orthorhombic AuGaSe2 in Pna2_1 was studied in HSE06, where its theoretical smallest direct gap equals 1.926 eV.